Simulation summary

1. Ni₂(BO₃)(CO₃) [No. 13]: r2SCAN meta-GGA net spin moment 0.30 μ_B/atom
2. K₂ZnTe₂ [No. 72]: DFT (PBE) net spin moment 0.00 μ_B/atom
3. NaSrCuC₄ [No. 8]: r2SCAN meta-GGA net spin moment 0.00 μ_B/atom
4. CaTe [F-43m]: r2SCAN meta-GGA net spin moment 0.00 μ_B/atom
5. sodium zinc antimonide (NaZnSb) [No. 186]: HSE06 hybrid DFT net spin moment 0.00 μ_B/atom
6. La2IrI2 [P-3m1]: vdW-DF-cx net spin moment 0.00 μ_B/atom
7. Zn₃FeSe₃S [No. 25]: r2SCAN meta-GGA net spin moment 0.00 μ_B/atom
8. BaSrS4 [C2]: r²SCAN+rVV10 net spin moment 0.00 μ_B/atom
9. ordered Cs₁.₇₅Na₁.₂₅CeF₆ [No. 4]: r²SCAN+U (remark: the magnetic order is undecided) net spin moment 0.10 μ_B/atom
10. wüstite (iron(II) oxide): r2SCAN meta-GGA (remark: the magnetic order is undecided) net spin moment 2.00 μ_B/atom
11. europium(II) sulfate (EuSO₄) [No. 121]: r²SCAN+rVV10 net spin moment 1.17 μ_B/atom
12. Re₃Se₄Cl [No. 2]: r²SCAN+rVV10 net spin moment 0.00 μ_B/atom
13. BiRuSe [No. 14]: r2SCAN meta-GGA net spin moment 0.00 μ_B/atom
14. gadolinium oxyhydroxide (GdO(OH)) [No. 62]: r2SCAN meta-GGA net spin moment 0.00 μ_B/atom
15. FeW4N6 [P-3m1]: r2SCAN meta-GGA (remark: the magnetic order is undecided) net spin moment 0.00 μ_B/atom
16. LiHfSn [P63/mmc]: r2SCAN meta-GGA net spin moment 0.00 μ_B/atom
17. NdCu₂Ge₂ [No. 139]: r2SCAN meta-GGA (remark: 4f moments left out) net spin moment 0.00 μ_B/atom
18. LuMg₂In [No. 123]: r2SCAN meta-GGA net spin moment 0.00 μ_B/atom
19. CaBiUN2 [Cmcm]: r²SCAN+rVV10 net spin moment 0.00 μ_B/atom
20. Hg₂SiTe₄ [No. 82]: r2SCAN meta-GGA net spin moment 0.00 μ_B/atom
21. Na₂Pd₃Se₄ [No. 71]: r2SCAN meta-GGA net spin moment 0.00 μ_B/atom
22. Cr₂TiO₅ [No. 15]: r2SCAN meta-GGA net spin moment 0.00 μ_B/atom
23. CsMn2Cd2As3 [P63/mmc]: r²SCAN+rVV10 net spin moment 0.00 μ_B/atom
24. cobalt fluoride (CoF₂) [No. 154]: r²SCAN+U net spin moment 0.00 μ_B/atom